{"compound": "low-density a-InGaZnO4 (ρ = 4.75 g/cm³)", "system": "O atom (bonded to 1 In, 1 Ga and 1 Zn at 1.86 to 2.09 Å), defect-free, melt-quenched sample 8", "method": "HSE06 on r2SCAN geometries", "remark": "such values missed their lab check; a learned potential made the glass", "nuclear quadrupole coupling constant C_Q of ¹⁷O [MHz]": 5.34}